First-principles data

Crystal  System  Method  Remark  Electron barrier with polarization pointing away from the electrode minus that with it pointing toward the electrode [eV]
shorted PbTiO₃-based FeCAP (P4mm phase, (001) orientation) with Al(001) electrodes  16 cation planes thick, ending in TiO2 below and PbO above, fcc Al strained to fit the film, abrupt single-domain model, at the top electrode  RPBE on r2SCAN+rVV10 geometries  the same calculation in r2SCAN+rVV10 missed its lab check; carriers spilled into the film in r2SCAN+rVV10, so barriers and fields reflect a pinned band edge, not the interface; an electrode reconstructed; sensitive to the k-mesh; includes any change in the interface's bonding  -0.02